Computed values

crystal  space group  system  method  remark  result
the gas-phase reaction ZnMe2 + H2O → ZnMe(OH) + CH4  -  -  r²SCAN-D4//PBE0-D3(BJ)  not checked against measurements  reaction enthalpy at 298 K -68.7 kJ/mol
electron-attachment-induced fragmentation of vapor-phase CHF2CHF into C2HF3⁻ and neutral H  -  parent molecule: 1,2,2-trifluoroethyl radical  B2GP-PLYP-D3(BJ)//ωB97X-D3(BJ)  not checked against measurements  thermochemical threshold energy at 0 K 2.47 eV
CuAu-I ordered In0.5Ga0.5As  P-4m2, #115  Ga-site vacancy, In and Ga in alternate (001) planes (the real alloy is mostly random), charge -3, atom: In with 4 As at 2.59 to 2.66 Å, 4.1 Å from the defect  r2SCAN meta-GGA  -  Bader charge of In (ground state) 0.67 e; change in the Bader charge of In (from the perfect crystal) -0.04 e
OH-terminated amorphous SiO2 (4.1 OH nm⁻²)  -  reaction [C4H11O2Si]* + Mo(CO)6 → [C4H11O2Si]Mo(CO)5* + CO at a full inhibitor layer of butyltrihydroxysilane (bound by Si(nBu)(OH)3 + H* → SiC4H11O2* + H2O; 2.8 per nm²), supercell area of 1.45 nm²  rev-vdW-DF2//r²SCAN+rVV10  not checked against measurements; an unconfirmed saddle; one patch of a glass that a learned potential made; the slab has a lower form  transition-state energy (relative to the separated reactants) 0.83 eV; activation barrier (from the adsorbed state) 1.41 eV
amorphous In2O3  -  O atom (neighbours In at 2.08 Å (which has 5 O), In at 2.12 Å (6 O), In at 2.14 Å (6 O)), defect-free, quenched sample 2  LAK ΔSCF on r²SCAN geometries  not checked against measurements; a learned potential made the glass  core-level O 1s binding-energy shift (relative to its element's mean in the defect-free film) -0.03 eV
reaction Pt(CH3)2(cod)(g) + SiH2I2(g) → PtSi(s) + 4 C2H2(g) + 3 H2(g) + 2 CH3(g) + 2 I(g)  -  cod: 1,5-cyclooctadiene  optB88-vdW//rev-vdW-DF2  this method missed its lab check, putting depositions too far uphill  electronic reaction energy 14.84 eV; reaction free energy with each gas at 1 bar (200 °C) 7.52 eV; reaction free energy with each gas at 1 bar (300 °C) 6.21 eV; reaction free energy with each gas at 1 bar (400 °C) 4.90 eV
H interstitial at SiO2/4H-SiC interfaces on the two polar faces  -  4.1 Å into the amorphous SiO2 from interface 2, the C face, (000-1), of 4H-SiC against SiO2, bonded to 1 O at charge +1, bonded to 1 Si at charge -1  HISS  one site in one model; the same calculation in HSE06 missed its lab check  effective correlation energy U (charge 0) -0.75 eV
LaF3(0001) surface  -  reaction La(C2H5)2* + F* + Zn(C2H5)2(g) → La(C2H5)3* + ZnF(C2H5)(g) at a top La atom (originally bonded to 9 F), cell area 1.33 nm²  ωB97M-V//r²SCAN+rVV10  not checked against measurements; a state may be metastable  reaction energy of the ligand's uptake 3.32 eV
gaseous ZrF4(OMe2)  -  name: (dimethyl ether)tetrafluorozirconium  ωB97M-V//ωB97X-D3(BJ)  not checked against measurements; the ion is at best metastable  anion vertical detachment energy 1.05 eV
cubic nickel monoaluminide (NiAl)  Pm-3m, #221  isotropic in-plane tensile strain, (110) orientation, out-of-plane lattice spacing optimized  r2SCAN meta-GGA  -  mean in-plane true stress (at 12% biaxial strain) 20.6 GPa; mean in-plane true stress (at 13% biaxial strain) 20.5 GPa; mean in-plane true stress (at 14% biaxial strain) 19.8 GPa
K-doped polar orthorhombic ZrO2 (Pca2₁) with K on 6.25% of cation sites and charge-compensating vacancies on 4.69% of O sites  -  unstressed, one Zr30K2O61 special quasi-random structure, single-domain, long axis labelled 1, positive 3 along the polarization relative to the fluorite parent phase  HSE06 hybrid DFT  not checked against measurements; a more distorted form of the stress-free polar phase is lower  piezoelectric constant e33 -0.99 C/m²; piezoelectric constant e31 -1.53 C/m²; piezoelectric constant e32 -1.83 C/m²; piezoelectric constant e15 -0.29 C/m²; piezoelectric constant e24 0.44 C/m²
hexagonal zirconium (Zr)  P6_3/mmc, #194  substitutional Ge solute on the Zr site at the (0001) deformation fault (I2)  r2SCAN meta-GGA  not checked against measurements  segregation energy (on the site nearest the fault plane, negative if bound) -0.389 eV